Computed values

Formula	Case	Functional	Remark	pre-reaction complex (PRC) formation energy from the free gas molecule and the empty glass host [eV]
LaAlO3 in the amorphous state	reaction Al-O + CH3OH → Al-OCH3 + H-O of one molecule with one Al-O bond, attack on Al in one AlO4 unit, breaking a representative 1.75 Å bond to O with 2 Al and 2 La neighbors at 85°, 121° and 126° to that bond	r2SCAN on r2SCAN+rVV10 geometries	not checked against measurements; a learned potential made the glass; other bonds change too; the search is unsure in glasses with a metal	2.81
borophosphosilicate glass with three B and two P to 14 Si (modelled as Si28B6P4O75)	reaction Si-O + CH3OH → Si-OCH3 + H-O of one molecule with one Si-O bond, at one 1.64 Å bond picked for a low product, with the attacked Si bonded to 4 O, and the leaving O to 1 P and 1 Si at an angle of 137° to the bond	r2SCAN+rVV10	not checked against measurements; the glass is a bond-switching model	-0.65